Computed values

We ran r2SCAN+rVV10 on Si(OEt)4 adsorbed on bare Cu(100) (coverage 0.99 per nm², intact) and found that its Q_Bader(adsorbate), net is -0.12 e and its adsorption-induced work function change is -1.04 eV.